Compound  System  Functional  Result
reactant complex of the gas-phase ligand exchange MoCp(CO)2(NO) + Al(CH3)3 → Mo(CH3)(CO)2(NO) + Al(CH3)2Cp  spin singlet  ωB97X-D3(BJ)  Mo-C distance (bond that the reaction breaks) 2.33 Å; Mo-C Mayer bond order (bond that the reaction breaks) 1.88; Al-C distance (bond that the reaction breaks) 1.98 Å; Al-C Mayer bond order (bond that the reaction breaks) 1.02; Mo-C distance (bond that the reaction forms) 4.09 Å; Mo-C Mayer bond order (bond that the reaction forms) 0.00
product complex of the gas-phase silylation MoHCp(CO)3 + SiH4 → MoH(SiH3)(CO)3 + CpH  spin singlet  ωB97X-D3(BJ)  Mo-C distance (bond that the reaction breaks) 2.24 Å; Mo-C Mayer bond order (bond that the reaction breaks) 2.17; H-Si distance (bond that the reaction breaks) 5.26 Å; H-Si Mayer bond order (bond that the reaction breaks) 0.00; Mo-Si distance (bond that the reaction forms) 2.56 Å; Mo-Si Mayer bond order (bond that the reaction forms) 0.77